Simulation summary

| Compound | Space group | System | experiment | Functional | Remark | Result |
|---|---|---|---|---|---|---|
| C4H4I2ZnN2 | Imma, #74 | at 3 GPa | - | HSE06+D3(BJ) | - | computed Eg^dir 2.378 eV; hole effective mass (harmonic mean over directions) 0.500 m₀ |
| AgScSrTe3 | P21/m, #11 | - | - | HSE06 | - | computed Eg^dir 1.145 eV |
| ClCsO4 | P42/nmc, #137 | - | - | LDA | - | computed Eg^dir 5.529 eV |
| S2SeSn5Te2 | I4mm, #107 | at 2 GPa | - | HSE03 | doubtful: the gap is so narrow that the bands may be crossed or inverted | computed Eg^dir 0.263 eV |
| AgC2N2Na | R-3m, #166 | - | - | RS-DDH | - | computed Eg^dir 5.128 eV; median optical transition energy E_med 10.39 eV |
| C10H10Br2N2Pd | C2/m, #12 | - | - | sX-LDA | - | computed Eg^dir 3.344 eV |
| NiAs-type BaO | P63/mmc | - | BaO (NaCl type, Fm-3m): smallest direct gap = 3.98 eV (single crystal, 2 K, direct gap at X point) | r²SCANh | - | computed Eg^dir 3.672 eV |
| Mg2Pd2TeSeO12 | C2 | - | - | HSE03 | - | computed Eg^dir 3.359 eV |